DFT results

* AbA/BcB/CaC/AbA/BcB/CaC/AbA-stacked 7-layer WSe2, atomic planes listed from the bottom, A/B/C for anions and a/b/c for cations: optB86b-vdW (remark: not checked against measurements) spacing between the facing atomic planes of layers 1 and 2 (from the bottom) 3.196 Å, spacing between the facing atomic planes of layers 2 and 3 (from the bottom) 3.196 Å, spacing between the facing atomic planes of layers 3 and 4 (from the bottom) 3.197 Å, spacing between the facing atomic planes of layers 4 and 5 (from the bottom) 3.197 Å, spacing between the facing atomic planes of layers 5 and 6 (from the bottom) 3.196 Å, spacing between the facing atomic planes of layers 6 and 7 (from the bottom) 3.197 Å
* 5-layer stack of BN in Ab Bc Cb Bc Ca stacking, atomic planes listed from the bottom, A/B/C for anions and a/b/c for cations: r2SCAN+rVV10 spacing between the facing atomic planes of layers 1 and 2 (from the bottom) 3.278 Å, spacing between the facing atomic planes of layers 2 and 3 (from the bottom) 3.272 Å, spacing between the facing atomic planes of layers 3 and 4 (from the bottom) 3.269 Å, spacing between the facing atomic planes of layers 4 and 5 (from the bottom) 3.275 Å